rutile germanium oxide in P42/mnm, Br dopant on an O site | r²SCAN | Bader charge of the Br atom in charge state +1 -0.39 e
zincblende gallium(III) arsenide, Br dopant on an As site | r²SCAN | Bader charge of the Br atom in charge state +2 -0.57 e | Bader charge of the Br atom in charge state +1 -0.56 e | Bader charge of the Br atom in charge state 0 -0.60 e
IGZO in R3m, Br dopant on an O site, site 3a, local environment Ga: 1, Zn: 3, mean bond length at the site 1.98 Å | r²SCAN | Bader charge of the Br atom in charge state +1 -0.54 e
baddeleyite-type hafnium dioxide, Br dopant on an O site, 4e Wyckoff site with mixed coordination by hafnium (3) and oxygen (1), ⟨d⟩ = 2.19 Å over all neighbours | r²SCAN | Bader charge of the Br atom in charge state +1 -0.60 e
wurtzite cadmium(II) selenide, Br dopant on a Se site | r2SCAN+rVV10 | Bader charge of the Br atom in charge state +1 -0.58 e